DFT results

formula  theory  remark  result
cubic ZnS(110) on cuprite Cu<sub>2</sub>O(110)  r2SCAN+rVV10 with HSE06 band edges  -  VBO (ZnS relative to Cu<sub>2</sub>O) -1.18 eV; CBO (ZnS relative to Cu<sub>2</sub>O) 0.275 eV
face-centered cubic Ag(111) contact to tetragonal BaAu<sub>2</sub>O<sub>4</sub>(110)  r2SCAN+rVV10 with HSE06 band edges  this method failed a lab check: a barrier's change between two metals on one substrate  Schottky barrier height for electrons 1.34 eV; Schottky barrier height for holes 1.67 eV
P63/mmc PtSn(10-10) on P-421m BaS3(100)  r2SCAN+rVV10  this method failed a lab check: work of separation  W<sub>sep</sub> 0.597 J m⁻²
tetragonal MnIr(112)/tetragonal HgCdTe<sub>2</sub>(112) [zincblende (110)] interface  r2SCAN+rVV10  -  shortest interatomic distance across the interface 2.65 angstrom; interface dipole Δ 0.00817 eV
orthorhombic Ni<sub>2</sub>Ge(001) contact to rhombohedral YOF(01-12), coincidence cell 2  r2SCAN+rVV10 with HSE06 band edges  this method failed a lab check: a barrier's change between two metals on one substrate  Schottky barrier height for electrons 2.96 eV; Schottky barrier height for holes 3.70 eV
cubic CdTe(110) on monoclinic ZnWO<sub>4</sub>(111)  r2SCAN+rVV10 with HSE06 band edges  -  VBO (CdTe relative to ZnWO<sub>4</sub>) 2.69 eV; CBO (CdTe relative to ZnWO<sub>4</sub>) -0.371 eV
I4/m Ga2Te5(100) on P42/mnm MgF2(100)  r2SCAN+rVV10  -  W<sub>sep</sub> 0.128 J m⁻²; shortest interatomic distance across the interface 3.10 angstrom; interface dipole Δ -0.198 eV
hexagonal GaN(11-20)/tetragonal InGaP<sub>2</sub>(112) [zincblende (110)] interface  r2SCAN+rVV10  -  W<sub>sep</sub> 1.26 J m⁻²; shortest interatomic distance across the interface 1.78 angstrom; interface dipole Δ -0.237 eV